Computed values

At the r2SCAN meta-GGA level, orthorhombic Ti3Hf (#38) shows a density of states within about 0.2 eV of the Fermi energy of 0.887 states/eV per atom, an average vF of 2.957 10⁵ m/s, an intraband plasma frequency ωp (isotropic average) of 3.642 eV and a bulk resistivity × MFP, directional mean of 13.84 10⁻¹⁶ Ω m².